Q: What does derived from the RPA on the spins' coupling (on r²SCAN+U's orbitals) give for Fe14(BF4)3F39 (R3)?
A: The absolute RPA energy difference between the ferromagnetic state and the lowest-energy competing magnetic order is 88 meV per magnetic atom.